thermal ALD of RuAl on Al-terminated RuAl(100) from RuCp2, then Al(CH3CH(CH2)CH3)3, doses: 10 Pa for 2 s then 100 Pa for 10 s, with 5 s purges; a mean-field microkinetic model on r2SCAN+rVV10//rev-vdW-DF2 (worse than guessing on published processes) (remark: this model missed its lab check; the model has no sink for the precursor's carbon, so any that stays limits growth; the cycles deposit an excess of the co-reactant's metal; the co-reactant alone keeps depositing its own metal); net number of Al atoms deposited per unit area per cycle at 100 °C 3.6 atoms/nm²; net number of Ru atoms deposited per unit area per cycle at 100 °C 0.00 atoms/nm²; net number of Al atoms deposited per unit area per cycle at 200 °C 2000 atoms/nm²; net number of Ru atoms deposited per unit area per cycle at 200 °C 0.00 atoms/nm²; net number of Al atoms deposited per unit area per cycle at 300 °C 180000 atoms/nm²; net number of Ru atoms deposited per unit area per cycle at 300 °C 0.023 atoms/nm²
NiAl thermal ALD on Al/Ni-terminated NiAl(110) using NiCl2 followed by AlH3(N(CH3)3), doses: 10 Pa for 2 s then 100 Pa for 10 s, with 5 s purges; a mean-field microkinetic model on rev-vdW-DF2 (worse than guessing on published processes) (remark: this model missed its lab check; growth from the precursor alone may be false; unlimited, CVD-like growth from an endless supply of gas, off the film's composition; the amount may depend on the film's assumed reach; the co-reactant alone keeps depositing its own metal); net number of Al atoms deposited per unit area per cycle at 300 °C 1.2e+07 atoms/nm²; net number of Ni atoms deposited per unit area per cycle at 300 °C 36 atoms/nm²; net number of Al atoms deposited per unit area per cycle at 400 °C 1.1e+07 atoms/nm²; net number of Ni atoms deposited per unit area per cycle at 400 °C 34 atoms/nm²
thermal ALD of CuAl2 on Al-terminated θ-CuAl2(001) from [Cu(Me-amd)]2, then Al(CH3)3, doses: 10 Pa for 2 s then 100 Pa for 10 s, with 5 s purges, Me-amd: N,N'-dimethylacetamidinate; a mean-field microkinetic model on r2SCAN+rVV10//rev-vdW-DF2 (worse than guessing on published processes) (remark: this model missed its lab check; growth from the precursor alone may be false; the precursor already loosens a ligand as it lands; the model has no sink for the precursor's carbon, so any that stays limits growth; saturation is unsure, as dense layers rebuild the surface; self-limited growth, off the film's composition, with solid AlN favoured; the amount may depend on the film's assumed reach); net number of Al atoms deposited per unit area per cycle at 300 °C 2.5 atoms/nm²; net number of Cu atoms deposited per unit area per cycle at 300 °C 3.1 atoms/nm²
thermal ALD of Al3Ti on Al-terminated Al3Ti(110) from TiCpCl3, then Al(CH3)3, then H2, doses: 10 Pa for 2 s then 100 Pa for 10 s then 100 Pa for 10 s, with 5 s purges; a mean-field microkinetic model on optB88-vdW//rev-vdW-DF2 (worse than guessing on published processes) (remark: this model missed its lab check; the model has no sink for the precursor's carbon, so any that stays limits growth; the cycles deposit an excess of the co-reactant's metal, with solid C favoured; the co-reactant alone keeps depositing its own metal); net number of Al atoms deposited per unit area per cycle at 400 °C 2.5 atoms/nm²; net number of Ti atoms deposited per unit area per cycle at 400 °C 0.00 atoms/nm²